| Formula | Symmetry | System | Functional | Theoretical Eg [eV] |
|---|---|---|---|---|
| tetragonal Nb8In(100) surface | I4/mmm, no. 139 | 14.7 Å film | HSE06 | 0.00 |